Computed values

## hexafluorobutadiene adsorbed on hydroxylated bixbyite In2O3(111), with 3.4 bridging OH per nm², coverage 0.56 per nm², intact
r2SCAN+rVV10 results
remark: electrons probably enter the slab's conduction band, so it's sensitive to the cell and method; a lower structure may have been missed; a bond of the surface opens
adsorbate net charge from Bader analysis: 1.05 e
VL shift upon adsorption: 0.17 eV

## interstitial O near the a-Al2O3/a-In3GaZn2O8 interface, 1.3 Å into the amorphous Al2O3 from interface 1, bonded to 2 O at charge +2, bonded to 3 Al at charge -2
HSE06 results
remark: one site in one model; one charge is only metastable; the glass itself may hold the carrier; includes a wider rearrangement of the stack; not converged with the cell's size; its depth differs with its charge; this method missed its lab check; includes rebonding
configuration coordinate displacement ΔQ for the +2/+1 transition: 10.4 amu^½ Å

## the reaction N2O* → N2* + O* on Rh(111) precovered with 1.9 (EtCp) per nm², 1.57 nm² cell
harmonic transition-state theory on RPBE//rev-vdW-DF2 results
remark: no saddle was found on the path; the reactant is unbound in this method, so this means little
log₁₀ of the forward rate constant kf (s⁻¹) at 200 °C: 13.0
log₁₀ of the forward rate constant kf (s⁻¹) at 300 °C: 13.1
log₁₀ of the forward rate constant kf (s⁻¹) at 400 °C: 13.1

## reaction Mo(CH2CHCH2)Cp(CO)2* → Mo(CH2CHCH2)Cp(CO)* + CO* on Mo(110) precovered with 11.4 O per nm², 1.75 nm² cell
harmonic transition-state theory on r2SCAN+rVV10//rev-vdW-DF2 results
remark: the same calculation in rev-vdW-DF2 missed its lab check on clean surfaces' barriers; the layer has a lower arrangement that the search missed; the layer rearranges into a higher form than its reference, and a lower one may exist; only an estimate, as no saddle converged; may be too fast, as any rise to the separated fragments isn't counted
log10 of the reactive sticking probability at 300 °C, assuming no blocking by the layer: -0.5